Simulation summary

At the HSE06+rVV10 on r2SCAN+rVV10 geometries level, single Zn atom on free-standing ML 1T-TiS2 with a top-bottom S vacancy pair at the shortest possible separation (remark: the same calculation in r2SCAN+rVV10 missed its lab check; the empty opening is metastable) shows a binding strength at the deepest site, measured from the isolated atom (positive if bound) of 1.03 eV, an energy at the top of the pass-through barrier, relative to the atom far from the sheet of -0.05 eV, an energy relative to an adatom on the pristine sheet at its deepest site of -0.33 eV and a relative energy of the pass-through transition state (zero: adatom on pristine sheet) of 0.65 eV.
At the rev-vdW-DF2 on r2SCAN+rVV10 geometries level, one rhenium atom on free-standing monolayer 1H-WS2 with one tungsten vacancy (remark: the same calculation in r2SCAN+rVV10 missed its lab check; a second code binds it more weakly) shows a binding strength at the deepest site, measured from the isolated atom (positive if bound) of 12.65 eV.
According to HSE06+rVV10 on r2SCAN+rVV10 geometries, single Cr atom on freestanding 1H-WS2 monolayer with an S divacancy formed by removing the top and bottom S atoms of one column (remark: the same calculation in r2SCAN+rVV10 missed its lab check) has a binding strength at the deepest site, measured from the isolated atom (positive if bound) of 2.46 eV, an energy at the top of the pass-through barrier, relative to the atom far from the sheet of 2.03 eV, an energy relative to an adatom on the pristine sheet at its deepest site of -1.63 eV and a relative energy of the pass-through transition state (zero: adatom on pristine sheet) of 2.86 eV.
At the HSE06+rVV10 on r2SCAN+rVV10 geometries level, single Li atom on suspended monolayer h-BN with a B monovacancy, 6% biaxial tension applied (remark: the same calculation in r2SCAN+rVV10 missed its lab check) shows a binding strength at the deepest site, measured from the isolated atom (positive if bound) of 4.68 eV, an energy at the top of the pass-through barrier, relative to the atom far from the sheet of -4.13 eV, an energy relative to an adatom on the pristine sheet at its deepest site of -4.52 eV and a relative energy of the pass-through transition state (zero: adatom on pristine sheet) of -3.97 eV.
According to HSE06+rVV10 on r2SCAN+rVV10 geometries, one Re atom on a free-standing pristine HfSe2 monolayer with the octahedral 1T structure (remark: the same calculation in r2SCAN+rVV10 missed its lab check; may not be converged; a second code binds it more weakly) has a binding strength at the deepest site, measured from the isolated atom (positive if bound) of 3.38 eV and an energy at the top of the pass-through barrier, relative to the atom far from the sheet of -1.99 eV.
At the r2SCAN+rVV10 level, single In atom on a freestanding h-BN sheet, one layer thick, with one N atom removed (remark: this method missed its lab check) shows a binding strength at the deepest site, measured from the isolated atom (positive if bound) of 1.76 eV, an energy at the top of the pass-through barrier, relative to the atom far from the sheet of 3.27 eV, an energy at the most stable site relative to bulk In of 0.89 eV, an energy at the through-sheet saddle point with respect to bulk indium of 5.91 eV, an energy relative to an adatom on the pristine sheet at its deepest site of -1.44 eV and a relative energy of the pass-through transition state (zero: adatom on pristine sheet) of 3.59 eV.
At the RPBE on rescaled r2SCAN geometries level, the Mo_Al-O_i pair in tetragonal CuAl2 (I4/mcm) (θ phase structure, 96-site supercell, 3.88 Å apart, sharing no host neighbours, O beside 4 Al) (remark: not checked against measurements; the interaction reaches far, so further shells and periodic images may matter) shows an E_bind (> 0 attractive, < 0 repulsive) of -0.077 eV.
At the rev-vdW-DF2 on r2SCAN+rVV10 geometries level, one Pb atom on free-standing pristine graphene (remark: the same calculation in r2SCAN+rVV10 missed its lab check) shows a binding strength at the deepest site, measured from the isolated atom (positive if bound) of 0.47 eV and an energy at the top of the pass-through barrier, relative to the atom far from the sheet of 12.12 eV.
According to PBEsol on rescaled r2SCAN geometries, the Ti-H pair (Ti on Al's site and interstitial H) in Al (Fm-3m) (108-site supercell, 1.80 Å apart, sharing 3 host neighbours, H beside 3 Al) (remark: not checked against measurements; takes r2SCAN's k-mesh correction, which is too large for this functional) has an E_bind (> 0 attractive, < 0 repulsive) of 0.241 eV.
At the RPBE on r2SCAN+rVV10 geometries level, one tin atom on free-standing monolayer 1H-WS2 with one tungsten vacancy (remark: the same calculation in r2SCAN+rVV10 missed its lab check) shows a binding strength at the deepest site, measured from the isolated atom (positive if bound) of 3.56 eV, an energy at the top of the pass-through barrier, relative to the atom far from the sheet of -1.79 eV, an energy relative to an adatom on the pristine sheet at its deepest site of -3.09 eV and a relative energy of the pass-through transition state (zero: adatom on pristine sheet) of -1.32 eV.
At the HSE06+rVV10 on r2SCAN+rVV10 geometries level, one Ir atom on free-standing monolayer 1H-MoS2 with a 21.8° tilt boundary of pentagons and heptagons, with Mo-Mo bonds (remark: the same calculation in r2SCAN+rVV10 missed its lab check) shows a binding strength at the deepest site, measured from the isolated atom (positive if bound) of 6.59 eV, an energy at the top of the pass-through barrier, relative to the atom far from the sheet of -5.46 eV, an energy relative to an adatom on the pristine sheet at its deepest site of -3.56 eV and a relative energy of the pass-through transition state (zero: adatom on pristine sheet) of -2.43 eV.
According to RPBE on rescaled r2SCAN geometries, a pair of substitutional In and Rh atoms on the Cu sublattice of cubic Cu (Fm-3m) (108-site cell, d_pair = 4.42 Å, site-to-site distance 4.37 Å, 2 host neighbors in common) (remark: the same calculation in r2SCAN missed its lab check on indium's pairs in Cu and Ag) has an E_bind (> 0 attractive, < 0 repulsive) of 0.052 eV.
According to r2SCAN meta-GGA, a pair of carbon atoms substituting for nickel in off-center positions in cubic NiAl (Pm-3m) (CsCl-type, 108-site cell, d(pair) = 3.18 Å, d(lattice sites) = 2.86 Å, 1 shared host NN, 1 Ni + 4 Al around each C) (remark: not checked against measurements; the lone C has another site of nearly the same energy; may include binding to the vacancy beside C) has an E_bind (> 0 attractive, < 0 repulsive) of 0.300 eV.
According to HSE06+rVV10 on r2SCAN+rVV10 geometries, single-atom Ni on a free-standing graphene monolayer with a 4-atom vacancy (central C + 3 first neighbours) (remark: the same calculation in r2SCAN+rVV10 missed its lab check) has a binding strength at the deepest site, measured from the isolated atom (positive if bound) of 3.74 eV and an energy relative to an adatom on the pristine sheet at its deepest site of -3.18 eV.
At the HSE06+rVV10 on r2SCAN+rVV10 geometries level, single Ag atom on suspended pristine single-layer h-BN, 2% biaxial tension applied (remark: the same calculation in r2SCAN+rVV10 missed its lab check) shows a binding strength at the deepest site, measured from the isolated atom (positive if bound) of 0.19 eV and an energy at the top of the pass-through barrier, relative to the atom far from the sheet of 8.77 eV.
At the HSE06+rVV10 on r2SCAN+rVV10 geometries level, one Pd atom on a free-standing pristine PtS2 monolayer with the octahedral 1T structure (remark: the same calculation in r2SCAN+rVV10 missed its lab check) shows a binding strength at the deepest site, measured from the isolated atom (positive if bound) of 2.12 eV and an energy at the top of the pass-through barrier, relative to the atom far from the sheet of 1.63 eV.
At the rev-vdW-DF2 on r2SCAN+rVV10 geometries level, single Mn atom on unsupported 1H-phase WSe2 monolayer with one substitutional O at an upper-face Se site (remark: the same calculation in r2SCAN+rVV10 missed its lab check) shows a binding strength at the deepest site, measured from the isolated atom (positive if bound) of 0.99 eV, an energy at the top of the pass-through barrier, relative to the atom far from the sheet of 0.34 eV, an energy relative to an adatom on the pristine sheet at its deepest site of -0.63 eV and a relative energy of the pass-through transition state (zero: adatom on pristine sheet) of 0.70 eV.
At the HSE06+rVV10 on r2SCAN+rVV10 geometries level, single Bi atom on free-standing ML 1T-ZrS2 with a top-bottom S vacancy pair at the shortest possible separation (remark: the same calculation in r2SCAN+rVV10 missed its lab check; may not be converged; the empty opening is metastable) shows a binding strength at the deepest site, measured from the isolated atom (positive if bound) of 3.77 eV, an energy at the top of the pass-through barrier, relative to the atom far from the sheet of -1.84 eV, an energy relative to an adatom on the pristine sheet at its deepest site of -3.21 eV and a relative energy of the pass-through transition state (zero: adatom on pristine sheet) of -1.27 eV.
According to r2SCAN+rVV10, one Mo atom on a free-standing trigonal-prismatic (1H) MoS2 monolayer missing one S atom from its upper face (remark: this method missed its lab check) has a binding strength at the deepest site, measured from the isolated atom (positive if bound) of 3.69 eV, an energy at the top of the pass-through barrier, relative to the atom far from the sheet of 0.04 eV, an energy at the most stable site relative to bulk Mo of 2.30 eV, an energy at the through-sheet saddle point with respect to bulk molybdenum of 6.03 eV, an energy relative to an adatom on the pristine sheet at its deepest site of -2.51 eV and a relative energy of the pass-through transition state (zero: adatom on pristine sheet) of 1.22 eV.
According to r2SCAN meta-GGA, the Al_Ir-C_i pair in cubic Ir (Fm-3m) (supercell of 108 sites, pair distance 4.33 Å, 1 shared host neighbour, C with 6 neighbouring Ir) (remark: not checked against measurements; the interaction reaches far, so further shells and periodic images may matter) has an E_bind (> 0 attractive, < 0 repulsive) of 0.084 eV.
According to HSE06+rVV10 on r2SCAN+rVV10 geometries, lone ruthenium adatom on suspended monolayer graphene with a subnanometre one-ring pore (six C atoms removed) whose 6 edge atoms are each capped by one hydrogen atom (remark: the same calculation in r2SCAN+rVV10 missed its lab check; a lower state that displaces an atom of the sheet isn't counted; a site away from the opening is lower) has a binding strength at the deepest site, measured from the isolated atom (positive if bound) of 1.53 eV and an energy relative to an adatom on the pristine sheet at its deepest site of -0.17 eV.
According to rev-vdW-DF2 on r2SCAN+rVV10 geometries, one Bi atom on a perfect GaSe monolayer without a substrate (remark: the same calculation in r2SCAN+rVV10 missed its lab check) has a binding strength at the deepest site, measured from the isolated atom (positive if bound) of 0.28 eV and an energy at the top of the pass-through barrier, relative to the atom far from the sheet of 1.77 eV.
According to rev-vdW-DF2 on r2SCAN+rVV10 geometries, free-standing defect-free graphene with one Au adatom, at 4% biaxial tensile strain (remark: the same calculation in r2SCAN+rVV10 missed its lab check) has a binding strength at the deepest site, measured from the isolated atom (positive if bound) of 0.45 eV and an energy at the top of the pass-through barrier, relative to the atom far from the sheet of 8.63 eV.
According to HSE06+rVV10 on r2SCAN+rVV10 geometries, a single Sr adatom on suspended graphene containing a H-passivated divacancy, one H on each of its 4 edge atoms (remark: the same calculation in r2SCAN+rVV10 missed its lab check) has a binding strength at the deepest site, measured from the isolated atom (positive if bound) of 1.39 eV, an energy at the top of the pass-through barrier, relative to the atom far from the sheet of 2.29 eV, an energy relative to an adatom on the pristine sheet at its deepest site of -0.38 eV and a relative energy of the pass-through transition state (zero: adatom on pristine sheet) of 3.31 eV.